Simulation summary

## spinel Zr₃N₄
r²SCANh results
E_f: -1.79 eV/atom

## PbSn₃O₈ (P2/m)
r²SCAN+rVV10 results
bulk elastic modulus: 194 GPa

## TlPb6BiNiSi6O21 (R3c), temperature: 300
DFT-r2SCAN results
Γ_4ph/Γ_total of heat-carrying phonons at 300 K (r2SCAN, BTE): 14.4 %
phonon mean free path at 50% cumulative lattice thermal conductivity at 300 K (BTE, r2SCAN): 13.4 nm

## Ga2GeTe2 (R3m), temperature: 600, bands: hse06, carriers: electrons, doping: 19
AMSET without the carriers' screening of phonons (r²SCAN's bands fitted to HSE06's, with spin-orbit coupling) results
Seebeck coefficient calculated with AMSET at 600 K and an electron concentration of 10¹⁹ cm⁻³: -309 uV/K
(S²σ)_max (n-type, T = 600 K, AMSET): 29.4 μW/(cm K²)
peak n-type thermoelectric power factor S²σ at 600 K along the most favorable axis, from AMSET: 35.3 μW/(cm K²)
best-to-worst-axis S²σ ratio at 600 K from AMSET, at the electron concentration that maximizes the best-axis S²σ: 3.2
maximum n-type thermoelectric figure of merit at 600 K for an assumed κL: 1.09